First-principles data

We ran DFT (r2SCAN) on monoclinic zinc diarsenide and found that its electron mass (at 8° from c) is 0.10 m_e, its electron mass (at 8° from the normal to the bc plane) is 0.23 m_e and its electron mass (along b) is 0.29 m_e. Experimentally, ZnAs2 (P21/c) has an electron mass of 0.35 m_e (monoclinic).

We ran r²SCAN+rVV10 on C12H19BO4 (P-1) and found that its electron mass (at 8° from [101]) is 6.4 m_e and its electron mass (at 18° from [10−1]) is 13 m_e.